Compound, Symmetry, System, Method, Remark, Result
CoNi2Cu, I-4m2, "neutral Ni vacancy (site 1 of 2), 36-atom cell", PBEsol, -, average nearest-neighbor outward relaxation at the defect site -0.024 angstrom; largest displacement of a host atom 0.040 angstrom
Sn3Hf2S4Se6, P3m1, "neutral hafnium vacancy (VHf) (next to 6 S), 45-atom cell", r2SCAN+D3(BJ), -, average nearest-neighbor outward relaxation at the defect site 0.329 angstrom; largest displacement of a host atom 0.970 angstrom
PtSe, P4_2/m, "neutral platinum vacancy (VPt) (site 1 of 3), 32-atom cell", r2SCAN, -, average nearest-neighbor outward relaxation at the defect site -0.070 angstrom; largest displacement of a host atom 0.072 angstrom
HfZrO4, I41md, "neutral Hf-on-Zr antisite, 48-atom cell", HSE06, -, average nearest-neighbor outward relaxation at the defect site -0.004 angstrom; largest displacement of a host atom 0.009 angstrom
RhLa2Si3, P6/mmm, "neutral silicon-on-rhodium antisite (SiRh), 24-atom cell", r2SCAN, -, average nearest-neighbor outward relaxation at the defect site 0.056 angstrom; largest displacement of a host atom 0.056 angstrom
Zn5MgS2Se4, Cm, "neutral magnesium-on-zinc antisite (MgZn) (site 5 of 5), 24-atom cell", r2SCAN, -, average nearest-neighbor outward relaxation at the defect site 0.074 angstrom; largest displacement of a host atom 0.094 angstrom
RhNb5Ta2, I4/mmm, "neutral rhodium-on-niobium antisite (RhNb) (next to 2 Nb, 2 Rh and 4 Ta), 32-atom cell", r2SCAN, -, average nearest-neighbor outward relaxation at the defect site -0.005 angstrom; largest displacement of a host atom 0.087 angstrom
RhIr2Cr, I-4m2, "neutral iridium vacancy (VIr) (site 1 of 2), 32-atom cell", r2SCAN, -, average nearest-neighbor outward relaxation at the defect site 0.007 angstrom; largest displacement of a host atom 0.044 angstrom
CsCOF3, P2_1/c, "neutral fluorine vacancy (VF) (4-fold site), 24-atom cell", HSE06, doubtful: a label or description may not fit the structure that was computed, average nearest-neighbor outward relaxation at the defect site -0.114 angstrom
OsPuB4, Cmmm, "neutral boron vacancy (VB) (site 3 of 3), 24-atom cell", PBEsol, not the ground state, average nearest-neighbor outward relaxation at the defect site -0.013 angstrom; largest displacement of a host atom 0.135 angstrom
AlB3P4, R3m, "neutral B vacancy (site 1 of 3), 32-atom cell", r2SCAN, -, average nearest-neighbor outward relaxation at the defect site 0.026 angstrom; largest displacement of a host atom 0.068 angstrom
Mg2Co3Ga, R-3m, "neutral Mg-on-Ga antisite, 24-atom cell", r2SCAN, -, average nearest-neighbor outward relaxation at the defect site 0.046 angstrom; largest displacement of a host atom 0.060 angstrom